Calculated properties

With DFT-r2SCAN, we obtain for a Ga atom (bonded to 5 O; 3.91 Å from the defect) at an O vacancy holding one H (charge -1; as H on metal; the missing O was bonded to 2 In and 1 Ga; nearest metals In at 1.4 Å, In at 2.1 Å, Ga at 2.7 Å, Ga at 3.2 Å and Zn at 3.2 Å) in amorphous InGaZnO4 of low density (5.53 g/cm³) (remark: such values missed their lab check; a learned potential made the glass; it may ionize in a larger cell; metals trap two of the electrons, and in HSE06 such forms are almost never as stable as charge +1; the sign means little, as η is near 1) a quadrupole coupling C_Q of ⁷¹Ga of 20.7 MHz and a field-gradient asymmetry η of 0.97.